First-principles data

rubidium cobalt sulfide (Rb2Co3S4) [Ibam]
functional: r²SCAN and HSE06
max. polar LO freq.: 356 1/cm

Te2Se [P63mc]
functional: r²SCAN and r²SCAN+rVV10
max. polar LO freq.: 204 1/cm

barium strontium sulfide (Ba5SrS6) [C2/m]
functional: r²SCAN and r²SCAN+rVV10
max. polar LO freq.: 265 1/cm

trilithium antimonide [Fm-3m]
functional: r²SCAN
max. polar LO freq.: 342 1/cm